DFT results

Crystal & Symmetry & Case & Theory & Remark & Result \\
\hline
η-Ti$_{3}$N$_{2}$ & R$\bar{3}$m, rhombohedral & pressure: 15 GPa & GFN1-xTB (tight binding) & - & lowest optical-branch frequency at the BZ center (negative for an imaginary mode) 160.9 1/cm \\
InGa$_{3}$P$_{3}$As & P3m1, trigonal & - & PBEsol & without LO-TO splitting & highest optical phonon frequency at Γ 372 1/cm \\
Ga$_{4}$S$_{4}$TeSe & Imm2, orthorhombic & - & LDA & - & electron effective mass 0.38 m0 \\
YScCu$_{2}$Ge$_{2}$ & P3m1, trigonal & lattice parameters set to YScAu$_{2}$Ge$_{2}$ values & r2SCAN & - & lowest optical-branch frequency at the BZ center (negative for an imaginary mode) 75.23 1/cm \\
SrAlGaB2O7 & R3 & +3% biaxial strain in the (0001) plane & MACE-MPA-0 (machine-learned potential) & - & mean atomic volume 15.3 Å3/atom \\
HfV$_{2}$In$_{4}$ & I4/mmm, tetragonal & - & r2SCAN & - & calculated density 9.122 g/cm³; average distance from each atom to its closest neighbor 2.828 Å; cell length a 6.982 Å; unit-cell parameter c 5.524 Å; ⟨d⟩ from the In site to its 9 NNs 2.877 Å \\
RbNaMgSe$_{2}$ & I$\bar{4}$m2, tetragonal & - & mBEEF & - & electron effective mass 0.28 m0 \\
YCuSe2 & C2/m & - & MACE-MPA-0 (machine-learned potential) & - & polycrystalline shear modulus in the Voigt-Reuss-Hill approximation 26.39 GPa; Young's modulus (Voigt–Reuss–Hill average) 67.05 GPa; Hill-averaged Poisson ratio 0.270; polycrystalline P-wave velocity 3.926 km/s; polycrystalline shear wave velocity 2.203 km/s; Debye temperature from elastic constants 254.1 K \\
AgAlSTe & Cc, monoclinic & - & rev-vdW-DF2 & - & enthalpy of formation -0.60 eV atom⁻¹ \\
BaPdCuGa & R3m & - & PBEsol & without LO-TO splitting & highest optical phonon frequency at Γ 210 1/cm \\
ordered Ba$_{0.5}$Sr$_{0.5}$Zn & P4/mmm, tetragonal & - & PBEsol & - & mean atomic volume 29.9 Å3/atom \\
ScPdAg & Cmcm, orthorhombic & strained +4.5% in shear between [010] and [100] & HSE12s & - & DOS near E$_{F}$ (about ±0.2 eV) 0.355 states/eV per atom; strain energy per atom 5.952 meV per atom; τ$_{shear}$ 2.457 GPa \\
Mg$_{3}$SSe$_{2}$ & Immm, orthorhombic & - & PBEsol & - & Debye temperature from elastic constants 435.6 K \\
In$_{3}$Ga$_{3}$SbAs$_{5}$ & Pmm2, orthorhombic & - & PET-OMAD-S (machine-learned potential) & - & bulk modulus B$_{0}$ 55 GPa \\
LaPd$_{5}$P & P4/mmm, tetragonal & - & PBEsol & - & DOS near E$_{F}$ (about ±0.2 eV) 0.441 states/eV per atom; polycrystalline shear modulus in the Voigt-Reuss-Hill approximation 36.15 GPa; Young's modulus (Voigt–Reuss–Hill average) 100.4 GPa; single-crystal elastic constant C11 203.3 GPa; single-crystal elastic constant C12 149.5 GPa; single-crystal elastic constant C13 105.7 GPa \\
Mo4ZnSiC2 & P-6m2 & on the lattice of Mo4ZnGaC2 & optB88-vdW & doubtful: the average over energy may be far from the value at the Fermi level itself, and can even change the other way & DOS near E$_{F}$ (about ±0.2 eV) 0.498 states/eV per atom \\
Ni4AgIn & Cmmm & - & OFR2 & - & DOS near E$_{F}$ (about ±0.2 eV) 1.279 states/eV per atom \\
ordered Ga$_{0.875}$Al$_{0.125}$S & P3m1, trigonal & - & r²SCAN+D3(BJ) & without LO-TO splitting & highest optical phonon frequency at Γ 466 1/cm \\
TePI & P3m1, trigonal & - & r²SCAN+rVV10 & - & directionally averaged hole effective mass (harmonic mean) 0.424 m0 \\
SnSi3 & P-4m2 & at 1 GPa & MS0 & - & computed minimum direct band gap 1.027 eV \\
ordered Sc$_{0.75}$Al$_{0.25}$N & Pm$\bar{3}$m, cubic & pressure: 10 GPa & MACE-MPA-0 (machine-learned potential) & - & mean atomic volume 10.4 Å3/atom \\
In4S4TeSe & Imm2 & +4.5% shear strain between [010] and [001] & PBEsol & without LO-TO splitting & highest optical phonon frequency at Γ 337 1/cm \\
TaHfMoS6 & P3m1 & - & rVV10 & - & DOS near E$_{F}$ (about ±0.2 eV) 0.382 states/eV per atom; polycrystalline shear modulus in the Voigt-Reuss-Hill approximation 26.53 GPa; Young's modulus (Voigt–Reuss–Hill average) 67.95 GPa; single-crystal elastic constant C11 171.1 GPa; single-crystal elastic constant C12 62.20 GPa; single-crystal elastic constant C13 11.43 GPa \\
L10 VPt & - & (001) biaxial strain, ε = -1% & HSE12s+SOC & - & computed electronic band gap 0.00 eV \\